With r²SCAN+U+rVV10, we obtain for CoTcCl6 (space group #12) a nearest neighbours (Tc–Cl) of 2.36 Å and a nearest neighbours (Co–Cl) of 2.43 Å.
With r²SCAN, we obtain for LiNbO3 (space group #99) a nearest neighbours (Nb–O) of 1.78 Å and a nearest neighbours (Li–O) of 2.08 Å.